Calculated properties

* clean anatase-TiO2(101) slab, N atom (bonded to N and O) of intact adsorbed N2O, adsorption density 0.86 nm⁻²: PBEsol ΔSCF on r2SCAN+rVV10 geometries (remark: not checked against measurements; less sure, as electrons probably drifted into a level that the hole pulls down) core-level N 1s binding-energy shift (relative to N bonded to N and O in gaseous N2O) -1.42 eV
* amorphous HfO2 on amorphous Al2O3, O atom (bonded to 3 Al at 1.75 to 1.93 Å; 1.2 Å from the defect's centre; 3.1 Å into the amorphous Al2O3 from the interface) at an O vacancy (charge +2; 3.1 Å into the amorphous Al2O3 from the interface) in a stack: HSE06 (remark: one small model of the interface; atoms move off their sites; the defect has rebonded away from its first site) oxygen partial atomic charge (IAO scheme, ground state) -0.89 e
* sphalerite-type GaN with Zn and W occupying 12.5% and 4.17% of the cation sublattice, respectively, unstressed, disorder represented by a single Ga40Zn6W2N48 quasirandom cell: HSE06 on r2SCAN+rVV10 geometries (remark: not checked against measurements) highest occupied level relative to that of the wurtzite phase, aligned at the anions 0.02 eV, conduction band minimum relative to that of the wurtzite phase, anion-aligned -0.15 eV
* monoclinic ZrO2(010) between TiN(001) electrodes with 5.5 more O per nm², Ti atom (bonded to 5 N at 1.93 to 2.16 Å and 1 F at 2.45 Å; bonded to the added F; 2.2 Å into the electrode from the electrode's outer plane) at interstitial F (2.4 Å into the electrode from the electrode's outer plane) in a stack: PBEsol ΔSCF on r2SCAN geometries (remark: atoms' shifts narrowly missed their lab check; one small model of the interface; includes a wider rearrangement of the stack; atoms move off their sites) Ti 2p3/2 BE (vs. E_F, calibrated to one measured line) 455.48 eV, Ti 2p core-level shift relative to the mean binding energy inside the defect-free electrode -0.01 eV, initial-state (IS) core-level shift ΔE_IS of Ti 2p, with the mean binding energy inside the electrode of the defect-free system taken as zero -0.07 eV, core-hole relaxation part of the Ti 2p chemical shift with respect to the average line inside the electrode in the pristine structure 0.06 eV
* low quartz (SiO2), Al–Na complex (Al_Si–Na_i), charge -1, spin 1/2, about C1 symmetry, nucleus: O with 2 Si at 1.60 to 1.61 Å, 3.83 Å from the atom with the most spin: PBEsol on HSE06 geometries (remark: this charge is never the stable one) Fermi contact hyperfine coupling a_iso of ¹⁷O -16.5 MHz, electron–nuclear dipolar coupling constant T for ¹⁷O (A∥ = A_iso + 2T) -0.72 MHz, eQV_zz/h at the ¹⁷O nucleus -5.09 MHz, ∫(ρ↑ − ρ↓) dV over the atom's Voronoi cell 0.028 electrons
* amorphous Ga-Zn oxide (Ga:Zn = 2:1), Ga atom (bonded to 4 O; 3.64 Å from the defect) at an O vacancy with one H 2.8 Å away (charge -1; as H on metal; the missing O was bonded to 2 Ga and 1 Zn; the metals nearest to the vacant site are Ga at 1.5 Å, Ga at 1.5 Å, Zn at 2.6 Å, Ga at 3.5 Å and Zn at 3.5 Å): r²SCAN (remark: such values missed their lab check; a learned potential made the glass; metals trap two of the electrons) ⁷¹Ga quadrupole coupling constant (C_Q) 12.7 MHz, EFG asymmetry parameter η 0.74
* splitting of surface-bound CH3CH2OH into surface-bound CH3CH2O and H on the iridium (111) surface already carrying 1.9 cyclopentadienyl ligands per square nanometer, in-plane cell area 1.61 nm²: harmonic transition-state theory on r2SCAN+rVV10//rev-vdW-DF2 (remark: the same calculation in rev-vdW-DF2 missed its lab check on clean surfaces' barriers; the layer has a lower arrangement that the search missed) log10 of the rate constant of the forward reaction in s⁻¹ at 200 °C 6.6, log10 of the rate constant of the forward reaction in s⁻¹ at 300 °C 7.6, log10 of the rate constant of the forward reaction in s⁻¹ at 400 °C 8.3, log10 of the reverse rate coefficient in s⁻¹ per surface site at 300 °C, for unit coverages of the reacting species 6.8
* a-In–Ga–Zn–O with cation ratio In:Ga:Zn = 1:1:2, O atom (neighbours Ga at 1.86 Å (which has 4 O), In at 2.09 Å (5 O), In at 2.19 Å (6 O); 2.49 Å from the defect) at interstitial H (charge -1; as H on metal; nearest metals Zn at 1.6 Å, In at 1.9 Å, Ga at 2.5 Å, Ga at 3.0 Å and Ga at 3.4 Å): HSE06 ΔSCF on r2SCAN geometries (remark: not checked against measurements; a learned potential made the glass; usually not the lowest form at this charge; includes a lasting rearrangement of the glass; without the cell's charged background, about 0.2 eV higher per unit of positive charge) ΔBE(O 1s) relative to the O mean in the defect-free film -0.43 eV
* Zn_Si substitutional defect at the (131) twin boundary in C54-type TiSi2, Si replaced by the solute 1.4 Å from the plane of the boundary, one solute every 0.73 nm², axes a, b, c in order of increasing length: r²SCAN (remark: not checked against measurements) segregation energy relative to a substitutional site in bulk TiSi2 (negative = favorable segregation) -0.40 eV
* Si2H6 adsorbed on the clean Al(111) surface, not dissociated, surface concentration 0.91E14 cm-2: vdW-DF2 (remark: the same calculation in r2SCAN+rVV10 missed its lab check) adsorption energy, negative when adsorption is favourable -0.29 eV
* product complex of the gas-phase ligand exchange Ru(Me-amd)2(CO)2 + SiH(CH3)3 → RuH(Me-amd)(CO)2 + Si(CH3)3(N(C(CH3)(NCH3))(CH3)), singlet; Me-amd: N,N'-dimethylacetamidinate: PBE0-D3(BJ)//ωB97X-D3(BJ) (remark: not checked against measurements) 298 K enthalpy referenced to the isolated reactants -60.8 kJ/mol
* clean monoclinic HfO2(-111) slab, surface Hf atom (bonded to 6 O and H, and to C of the adsorbate; 1.5 Å below the adsorbate-free surface's top heavy atom) beside intact adsorbed ZrCp(NMe2)3, adsorption density 0.76 nm⁻²: r2SCAN on r2SCAN+rVV10 geometries Q_Bader of Hf (ground state) 2.60 e, net Bader charge of the core-ionized hafnium atom, core-hole charge included 2.73 e
* hydroxylated (-111) surface of monoclinic ZrO2 with 4.5 bridging OH groups per nm², band of the bend of OH bonded to two Zr (the lower in wavenumber of 2 such; one mode per cell) at the reacting site before the step O-H* + O-HfCl3* → (O)2HfCl2* + HCl (earlier: HfCl4 binds at O-H and loses Cl as HCl), in-plane cell area of 1.3 nm²: GGA-PBEsol (remark: not checked against measurements; rough, from few k-points) sum of the two in-plane components of the infrared intensity per cell 83 km/mol
* wurtzite GaN (P6_3mc, No. 186), Cd–Mn complex (Cd_Ga–Mn_Ga), most favourable atomic arrangement for each defect charge: r²SCAN (remark: not checked against measurements) charge-state transition level (0/-1) referenced to the VBM 1.25 eV, d(E_T − E_V)/dp, 0/-1 level 12 meV/GPa, d(E_C − E_T)/dp, 0/-1 level 24 meV/GPa
* hexagonal La2O3 (P-3m1, No. 164), Hf–O complex (Hf_La–O_i), most favourable atomic arrangement for each defect charge: HSEsol (remark: not checked against measurements) relaxation volume in charge state -1 with the Fermi level at the valence band maximum 7.1 Å3, relaxation volume (charge state -1, electron reservoir at the CBM) 7.0 Å3, biaxial strain coefficient of the formation energy ((001) plane, tensile strain positive) in charge state -1, Fermi energy at the valence-band maximum 105 meV/%, dE_f/dε (uniaxial stress ∥ [100], tensile ε > 0, q = -1, E_F = E_VBM) 21 meV/%
* gaseous Ta(NEt)F3, name: (ethylimido)trifluorotantalum: binary-encounter-Bethe (BEB) theory on G0W0 levels//ωB97X-D3(BJ) (remark: not checked against measurements) maximum total electron-impact ionization cross section 15.2 Å², electron ionization (EI) cross-section peak energy 91 eV
* the gas-phase ion-pair formation e⁻ + GaCl2(NMe3) → GaCl(NMe3)⁺ + Cl⁻ + e⁻: CCSD(T)//ωB97X-D3(BJ) (remark: not checked against measurements) thermodynamic energy threshold E_thr at 0 K 6.83 eV
* decomposition of surface-bound HCOOH to surface-bound CHOH and O on Mo(321) with 5.4 coadsorbed I atoms per nm², in-plane cell area 1.11 nm²: r2SCAN+rVV10//rev-vdW-DF2 (remark: the same calculation in rev-vdW-DF2 missed its lab check on clean surfaces' barriers; the layer rearranges into a higher form than its reference, and a lower one may exist; any barrier to entering the layer is left out) transition-state energy referenced to the vapour-phase reactant -0.53 eV
* clean Si(111)-2×2 with adatoms, reaction SiCl4(g) → SiCl3* + Cl* (dissociative adsorption; SiCl3 goes to the Si rest atom and Cl to the Si adatom) at an adatom and the nearest rest atom (bare Si and bare Si), 1.54 nm² cell: r2SCAN+rVV10 (remark: this method missed its lab check on barriers; the saddle may be that of another motion) E_act (adsorbed reactants → TS) 0.35 eV, TS energy relative to isolated reactants -0.15 eV, ΔE‡_rev 2.22 eV, overall activation energy (maximum energy increase from any state to any later state) 0.35 eV
* bare β-Si3N4(10-10), surface Si atom (bonded to 3 N, and to N of the adsorbate; 0.4 Å above the adsorbate-free surface's top heavy atom) beside intact adsorbed SiMe3(NMe2), coverage 0.76 per nm²: r2SCAN ΔSCF on r2SCAN+rVV10 geometries (remark: its lab check passed, but had no case like this; a bond of the surface opens) Si 2p3/2 BE (vs. E_vac of the adsorbate-free surface, one-point calibration to experiment) 107.88 eV, silicon 2p3/2 core-electron binding energy shift (ΔCEBE) from the same level in the substrate 0.49 eV, initial-state Si 2p3/2 chemical shift referenced to the substrate signal 0.43 eV, final-state relaxation term in BE(Si 2p3/2) − BE(substrate Si 2p3/2) 0.06 eV
* amorphous InGaO_x (In/Ga = 1/2), O atom (bonded to 3 In; 3.05 Å from the defect) at an O vacancy (charge 0; the missing O was bonded to 3 In and 1 Ga; nearest metals Ga at 1.8 Å, In at 2.0 Å, In at 2.0 Å, In at 2.8 Å and In at 3.6 Å): LAK on r2SCAN geometries (remark: such values missed their lab check; a learned potential made the glass) ¹⁷O quadrupole coupling constant (C_Q) 4.88 MHz
* alpha-Al2O3, C–Ge complex (C_O–Ge_Al), charge +1, spin 1, about C1 symmetry, nucleus: Ge with 1 C at 1.86 Å and 5 O at 1.86 to 2.03 Å, part of the defect, 1.86 Å from the atom with the most spin: PBEsol on HSE06 geometries (remark: the isotropic part lacks core polarization) ⁷³Ge Fermi contact hyperfine interaction 21.4 MHz, ⁷³Ge axial hyperfine parameter b (defined by A∥ = a + 2b) 0.35 MHz
* Nb-Al compound Nb3Al (Pm-3n, No. 223), isolated [111] wire in vacuum, 0.45 nm in diameter,, 8 atoms/cell, cell formula Al2Nb6, 300 K, I ∥ wire axis: r²SCAN (remark: not checked against measurements; partly reconstructed from the ideal cut; magnetic here, unlike the bulk, perhaps spuriously; functionals differ widely on its moments; another spin state competes; another spin state is nearly tied, and may conduct very differently; gapped, so only thermal carriers conduct and the value is very unsure) ballistic conductance 0.0200 G₀, conductance per unit cross-section in the ballistic limit 0.0099 ×10¹⁵ S/m², (G_bal/A)/(G_bal/A)_bulk 0.0097, σ/σ_bulk (same constant τ) 0.0046
* zinc-blende ZnSe, Sb atom occupying a Se lattice site (Sb_Se), defect charge of -1: HSE06 Sb–Zn distance to the 4 nearest Zn neighbors 2.51 Å, force constant k of the Sb–Zn stretch (4 nearest Zn atoms) 7.0 eV/Å²
* nickel silicide (Ni3Si) (Pm-3m, No. 221), vanadium atom occupying a Ni lattice site, element-rich limits at μ_i = μ_i(pure element) or where a vacancy formation energy reaches zero, other compounds neglected: r²SCAN (remark: not checked against measurements) defect formation energy of dissolved V, Ni-rich chemical potentials, bulk V reference 0.46 eV, defect formation energy of dissolved V, Si-rich chemical potentials, bulk V reference -0.12 eV
* amorphous Ga2O3, Ga atom (bonded to 5 O; 3.83 Å from the defect) at an O vacancy (charge +2; the missing O was bonded to 3 Ga; nearest metals Ga at 1.7 Å, Ga at 2.0 Å, Ga at 2.8 Å, Ga at 3.3 Å and Ga at 3.3 Å): HSE06 on r2SCAN geometries (remark: such values missed their lab check; a learned potential made the glass; includes a lasting rearrangement of the glass; the sign means little, as η is near 1) ⁷¹Ga quadrupole coupling constant (C_Q) -17.1 MHz
* substitutional silicon (Si_Al) near the interface in an amorphous Al2O3-on-InGaZn4O7 stack, both layers amorphous, site in the amorphous Al2O3 film, 2.0 Å off interface 1, CN = 4 (O): TASK (remark: one site in one model; shallow levels aren't counted) lowest-formation-energy charge state across the whole amorphous InGaZn4O7 band gap 1 e
* β-ZrF4(100) slab with one ZrF4 unit added, reaction Zr* + 4 F* + 4 Si(CH3)3(OCH3)(g) → Zr(OCH3)4(g) + 4 SiF(CH3)3(g) at the added Zr atom (originally bonded to 6 F), surface area of 1.54 nm² per cell: rev-vdW-DF2//r2SCAN+rVV10 (remark: r2SCAN+rVV10 missed its lab check on which materials etch) overall reaction energy, normalized per atom removed 1.14 eV
* Cu-Al compound Cu2Al3 (P-3m1, No. 164), free-standing (10-10) slab, 1.14 nm thick,, 10 atomic planes, top and bottom surfaces terminated by aluminum: r²SCAN separation of atomic planes 1 and 2 from the top after relaxation 1.196 Å, separation of atomic planes 2 and 3 from the top after relaxation 1.216 Å, separation of atomic planes 3 and 4 from the top after relaxation 1.205 Å
* gas-phase GeH4 + CF3 → GeH3 + CHF3 abstraction transition state, on the doublet surface: ωB97X-D3(BJ) interatomic distance R(Ge-H) of the cleaving bond 1.62 Å, Ge–H Mayer BO (bond being broken) 0.74, C···H separation in the nascent bond 1.68 Å, C–H Mayer bond order (forming bond) 0.23
* a-In–Ga–Zn–O with cation ratio In:Ga:Zn = 1:4:1, O atom (bonded to 2 Ga and 1 Zn at 1.83 to 1.88 Å), undefected host, quenched structure no. 4: LAK on r2SCAN geometries (remark: such values missed their lab check; a learned potential made the glass) ¹⁷O quadrupole coupling constant (C_Q) 4.49 MHz
* tantalum nitride (TaN) (P-62m, No. 189), Sn diffusing by the vacancy mechanism, substituting for Ta, as a complex with a vacant Ta site: PBEsol on r2SCAN geometries (remark: not checked against measurements; activation energies built on it missed their lab check) migration barrier E_m (∥ [001]) 4.58 eV, upper-bound activation energy for migration in three dimensions 7.06 eV, E_saddle,max (solute hops) − E_min (solute–vacancy pair) 0.77 eV